Calculated properties

According to rev-vdW-DF2, cyclo[CCHCH2CH(O)CHCH]* + O* → cyclo[CCHCHCH(O)CHCH]* + OH* on Ru(10-15) has a C-H distance in the transition state (breaking bond) of 1.49 Å, a H-O distance in the transition state (forming bond) of 1.15 Å, a magnitude of the transition state's imaginary frequency (rigid slab) of 1188 cm-1, a net Bader charge on the adsorbate in the transition state of -1.61 e and a zero-point correction to the forward barrier of -0.15 eV.

According to rev-vdW-DF2, the reaction cyclo[C(CHCH)CCHCHCHCH]* → cyclo[C(CHCH)CCCHCHCH]* + H* on Mo(321) has a C-H distance in the transition state (breaking bond) of 1.44 Å, a magnitude of the transition state's imaginary frequency (rigid slab) of 822 cm-1, a net Bader charge on the adsorbate in the transition state of -2.39 e and a zero-point correction to the forward barrier of -0.11 eV.